First-principles data

crystal  space group  case  functional  remark  result
KCd4As3  R-3m, no. 166  neutral V_K, 32-site supercell  hybrid DFT (HSE06)  -  D(E) averaged from about 0.4 eV below to about 0.4 eV above E_F 0.189 states/eV per atom
LaIrSb(10-10)  P-62m, no. 189  film 12.9 angstroms in thickness  hybrid DFT (HSE06)  doubtful: it includes the strain energy of another functional's geometry  γ_surf 0.90 J/m2